First-principles data

compound	space group	system	functional	remark	result
cubic Sr3GaO	Pm-3m	-	r²SCAN	-	lattice parameter a 5.121 angstrom
trigonal HfZrCTe	P-3m1	V_C (q = 0) defect (next to 6 Zr), 32-atom cell	r²SCAN	-	D(E) averaged from about 0.4 eV below to about 0.4 eV above E_F 0.351 states/eV per atom
tetragonal U2Ni2Sn	P4/mbm	(100) facet, 6.7 Å film	r²SCAN	doubtful: this method may have relaxed the cell to another structure than the given one	surface energy per unit area 1.4 J/m^2
Pt3Cu4	R3	neutral Cu vacancy (site 1 of 2), 28-atom cell	HSE06	-	D(E) averaged from about 0.4 eV below to about 0.4 eV above E_F 0.468 states/eV per atom
orthorhombic ZrTi3N4	Pmmm	Bi_Ti defect (site 1 of 2), 1 in 12	SCAN+rVV10	-	D(E) averaged from about 0.4 eV below to about 0.4 eV above E_F 0.353 states/eV per atom
cubic TcSi	P213	Zn_Si defect, 1 in 16	r²SCAN	-	D(E) averaged from about 0.4 eV below to about 0.4 eV above E_F 0.665 states/eV per atom
orthorhombic W2B3	Imm2	(100) facet, 6.1 Å film	r²SCAN	-	D(E) averaged from about 0.2 eV below to about 0.2 eV above E_F 0.266 states/eV per atom
rhombohedral Cd4Ge4As7P	R3m	-	PBEsol	-	mass per unit volume 5.333 g/cm^3; average nearest-neighbor distance 2.443 angstrom; lattice parameter a 8.316 angstrom; c 20.21 angstrom; average nearest-neighbor distance around P (CN = 4) 2.416 angstrom; average nearest-neighbor distance around As (CN = 4) 2.560 angstrom
tetragonal Ta3NbMn2	P4/mmm	(110) facet, 8.7 Å film	r²SCAN	-	work function Φ 4.6 eV
monoclinic Cs2PbSbH	P21/m	(010) facet, 11.6 Å film	r²SCAN	-	IP 2.6 eV
rhombohedral K2AgNiBr6	R-3	(10-10) facet, 6.3 Å film	HSE06	-	highest spin moment of any atom 1.748 μB
C11b Cr2Al	I4/mmm	Zr substituting for Cr, 1 in 18	LAK	-	D(E) averaged from about 0.4 eV below to about 0.4 eV above E_F 0.695 states/eV per atom
La2PtGa	P21/m	-	SG4	-	calculated energy gap 0.0 eV
Te2As2Se	-	Bi_Te defect in a sheet, 1 in 24	LDA	doubtful	work function Φ 5.2 eV
Hf2ZrN2	R3m	(11-20) surface, 8.0 Å film	HSE06	-	calculated energy gap 0.0 eV
tetragonal titanium trialuminide	I4/mmm	Bi_Ti defect (site 2 of 2), 12.5% Bi	LDA	-	D(E) averaged from about 0.4 eV below to about 0.4 eV above E_F 0.394 states/eV per atom